Computed values

[r2SCAN] MgSO3 [Pnma, #62]: ΔE_f = -1.97 eV atom⁻¹ [experimental value: MgSO3 (phase not stated): formation enthalpy = -241 kcal/mol (298 K)]
[r2SCAN+rVV10] Ag2MnGeTe4 [Pmn2_1, #31]: first-neighbor distance r(Ge–Te) = 2.59 Å, first-neighbor distance r(Mn–Te) = 2.69 Å, first-neighbor distance r(Ag–Te) = 2.74 Å
[r2SCAN] TcP2O7 [P2_1, #4]: energy above the ground-state hull = 0.0 meV per atom, cohesive energy = 5.43 eV atom⁻¹, theoretical density = 3.42 g/cm^3
[r2SCAN+U+rVV10] SrPbMnBr6 [P-31c, #163]: net magnetic moment μ = 0.00 μ_B/atom
[r2SCAN] Mo4Cr2Ge3C3 [C2/c]: volume = 12.8 A^3/atom
[r2SCAN+rVV10] K2ZnGeBr6 [R3]: electron DOS mass m_de = 0.62 m_e, effective density of states for electrons at T = 300 K = 1.2e+19 per cm³, energy offset of the second conduction band from the first = 1.48 eV, m_h = 2.8 m_e, hole density-of-states effective mass = 9.5 m_e, valence-band effective DOS at 300 K = 7.4e+20 per cm³
[r2SCAN] RhCu7 [Fm-3m]: number of electrons in occupied 4d states per Rh atom = 8.7, band center ε_4d − E_F of occupied Rh states = -2.27 eV, number of electrons in occupied 3d states per Cu atom = 9.8, band center ε_3d − E_F of occupied Cu states = -2.76 eV
[r2SCAN] CaAg9Bi2 [R-3m, #166]: Ca 3d partial density of states at the Fermi level per eV per Ca atom = 0.36, Ag 4d partial density of states at the Fermi level per eV per Ag atom = 0.039, Bi 6s partial density of states at the Fermi level per eV per Bi atom = 0.021, Bi 6p partial density of states at the Fermi level per eV per Bi atom = 0.66
[r2SCAN] Ti2Ni2Sn [P4_2/mnm, #136]: Bader volume averaged over Ti sites = 10.3 Å³, Bader volume averaged over Ni sites = 15.6 Å³, Bader volume averaged over Sn sites = 21.5 Å³
[HSE06] SiAsSe3 [R-3]: theoretical lowest direct bandgap = 1.91 eV, theoretical band gap with SOC = 1.75 eV
[HSE06] C7H6BNO2 [Fdd2, #43]: theoretical E_g = 4.50 eV
[r2SCAN+U] Na2NiMnO4 [P2/m, #10]: electron mass parallel to the b-axis = 0.89 m_e, electron effective mass at 2° from [101] = 1.7 m_e, [10−1]-direction electron mass = 4.1 m_e
[r2SCAN shifted to the HSE06 gap] AgCuSe [Cm, #8]: n_∞ = 3.19, electronic dielectric constant = 10.2, index of refraction n for 589 nm light = 4.05, Δn(λ → ∞) = 0.225, double refraction for 589 nm light = 0.756, direct absorption onset at α = 1 μm⁻¹ = 1.05 eV
[r2SCAN shifted to the HSE06 gap + spin-orbit coupling] Fr4PoSe [P4/mmm, #123]: ordinary-ray index of refraction at a wavelength of 589 nm = 2.31, index of refraction along c at a wavelength of 589 nm = 2.37
[r2SCAN+rVV10] PuSnCl5 [P2_1/m, #11]: hole mass along the a-axis = 18 m_e
[r2SCAN] LaCoZn [C2/m, #12]: number of electrons in occupied 3d states per Zn atom = 9.9, band center ε_3d − E_F of occupied Zn states = -7.18 eV